- Hf2NbRh6Zn3 (Immm), -2.25% uniaxial strain along [010]: DFT (PBEsol) lowest optical-branch frequency at the BZ center (negative for an imaginary mode) 65.14 cm-1
- rhombohedral Zn4S2SeTe (R3m): PET-MAD-S 1.6 (machine-learned potential) formation energy -0.83 eV/atom
- InAl2AsPSb (C2): HSE06 hybrid DFT formation energy -0.42 eV/atom
- tetragonal Cs3RbTe2 (P-4m2): DFT (PBEsol) harmonic average of the effective mass of holes over crystal directions 1.774 m_e, G_VRH 4.53 GPa, polycrystalline Young's modulus (Hill) 12.03 GPa, elastic stiffness coefficient c11 17.50 GPa, elastic stiffness coefficient c12 9.43 GPa
- rhombohedral La2InFeO6 (R-3): HSE06 hybrid DFT (remark: not the ground state) calculated E_gap 3.37 eV
- Hf3TaS6TeSe (Cm): rVV10 average DOS within approximately ±0.4 eV of the Fermi level 0.363 states/eV per atom, max. Γ phonon freq. (computed cell) 313.5 cm-1, alloy formation enthalpy from the C2/m parent compounds Hf3TaS6Se2 and Hf3TaS6Te2 2.365 meV/atom
- rhombohedral MgLu2TiO6 (R-3): DFT (PBEsol) Debye temperature from elastic constants 466.4 K
- orthorhombic TiW2MoS2Se6 (Pmm2): SCAN+rVV10 average DOS within approximately ±0.4 eV of the Fermi level 0.325 states/eV per atom
- rhombohedral V2C (R-3m): DFT (PBEsol) formation energy -0.46 eV/atom; vs expt.: V2C (phase not stated): formation enthalpy -147.5 kJ/mol, or -0.5096 eV/atom (298 K)
- cubic CoGe2 (Fm-3m): r2SCAN meta-GGA bulk elastic modulus 138 GPa
- trigonal CaSn2Te3 (P-3m1): HSE06 hybrid DFT (remark: doubtful: it includes the strain energy of another functional's geometry) formation energy -0.76 eV/atom
- InGa2Ge (R-3m): r2SCAN+SOC average DOS within approximately ±0.2 eV of the Fermi level 0.415 states/eV per atom, average electron speed at the Fermi level 11.31 10⁵ m/s
- hexagonal CaMoN2 (P63/mmc): PBEsol+U average volume per atom 11.0 A^3/atom
- TiTa3 (Immm), at 8 GPa: PET-OMAD-S (machine-learned potential) average volume per atom 16.5 A^3/atom
- monoclinic Sc3HfZr2Ni6 (C2/m): r2SCAN meta-GGA (remark: doubtful: the cells may differ in a second way, such as a distortion that only some of them made, so their differences needn't come from the stated change) average nearest-neighbor distance ⟨d_NN⟩ 2.670 angstrom
- tetragonal CuTiGe (I4/mmm): PET-OMat-S (machine-learned potential) bulk elastic modulus 129 GPa